Computed values

According to GAM, monoclinic HgAlGaSe2Te2 (C2, #5) (remark: doubtful: it includes the strain energy of another functional's geometry) has an alloy formation enthalpy from the C2 parent compounds HgGa2Se2Te2 and HgAl2Se2Te2 of -0.753 meV atom⁻¹.